- single F adatom on 1L h-BN: DFT (PBEsol) (remark: not checked against measurements) adsorption energy relative to the free atom (negative = bound) -2.120 eV
- isolated Ti adatom on the clean (010) surface of NiSi (space group Pnma, shortest axis b): r2SCAN+rVV10 (remark: this method missed its lab check on metal adatoms; the adatom is metastable, as it's lower once it enters or rearranges the surface; probably depends on the cell's size; the thin slab distorts; the surface is metastable, as it has a lower form) adsorption energy relative to the free atom (negative = bound) -5.518 eV
- one adsorbed S atom on an Cu(100) substrate: DFT (PBEsol) (remark: not checked against measurements) adsorption energy relative to the free atom (negative = bound) -5.456 eV
- isolated Ni_ad on Ta(110) (biaxial tension, ε = 3%): DFT (PBEsol) (remark: the same calculation in r2SCAN+rVV10 missed its lab check on metal adatoms) adsorption energy relative to the free atom (negative = bound) -5.579 eV
- isolated Al_ad on Co(0001) (biaxial tension, ε = 3%): r2SCAN+rVV10 (remark: this method missed its lab check on metal adatoms) adsorption energy relative to the free atom (negative = bound) -3.912 eV
- isolated Ta_ad on Ru(0001) (biaxial tension, ε = 3%): DFT (PBEsol) (remark: the same calculation in r2SCAN+rVV10 missed its lab check on metal adatoms) adsorption energy relative to the free atom (negative = bound) -8.837 eV
- lone In ad-atom directly on NiAl(110), with no layer in between: RPBE (remark: the same calculation in r2SCAN+rVV10 missed its lab check on metal adatoms) adsorption energy relative to the free atom (negative = bound) -2.196 eV
- isolated W adatom on W-doped Al(111) (25% substitution in the first layer): DFT (PBEsol) (remark: the same calculation in r2SCAN+rVV10 missed its lab check on metal adatoms; the adatom is partly embedded, or the surface buckles under it; the added element's arrangement is assumed) adsorption energy relative to the free atom (negative = bound) -6.411 eV
- a single Sb adatom on bare InAs(110): r2SCAN+rVV10 (remark: not checked against measurements) adsorption energy relative to the free atom (negative = bound) -1.860 eV
- isolated Mo_ad on Pt(111) (biaxial tension, ε = 1.5%): RPBE (remark: the same calculation in r2SCAN+rVV10 missed its lab check on metal adatoms; the program warned about an electronic state) adsorption energy relative to the free atom (negative = bound) -4.622 eV
- a single Ti adatom on bare TiN(111), ending in Ti: rev-vdW-DF2 (remark: the same calculation in r2SCAN+rVV10 missed its lab check on metal adatoms) adsorption energy relative to the free atom (negative = bound) -4.652 eV
- Pt adatom on monolayer WS2, biaxial tensile strain ε = 3%, single-adatom limit: r2SCAN+rVV10 (remark: this method missed its lab check on metal adatoms) adsorption energy relative to the free atom (negative = bound) -3.010 eV
- adsorbed S monomer on ML 1T-PtS2: HSE06+D3(BJ)//r2SCAN+rVV10 (remark: not checked against measurements) adsorption energy relative to the free atom (negative = bound) -2.351 eV
- one adsorbed Na atom on an Rh(110) substrate: r2SCAN+rVV10 (remark: this method missed its lab check on metal adatoms; the slab's magnetism may be an artefact) adsorption energy relative to the free atom (negative = bound) -2.506 eV
- a single Nb adatom on Ti(0001): RPBE (remark: the same calculation in r2SCAN+rVV10 missed its lab check on metal adatoms; functionals disagree on its spin) adsorption energy relative to the free atom (negative = bound) -4.957 eV
- a single Rh adatom on Fe(100): RPBE (remark: the same calculation in r2SCAN+rVV10 missed its lab check on metal adatoms) adsorption energy relative to the free atom (negative = bound) -5.255 eV